DFT results

crystal	symmetry	case	theory	Bader charge of the Be atom (defect charge 0) [e]	Bader charge of the Be atom (defect charge -1) [e]	Bader charge of the Be atom (defect charge -2) [e]
2H-MoSe2	P63/mmc	Be on Mo's site	r2SCAN+rVV10	1.63	1.63	1.63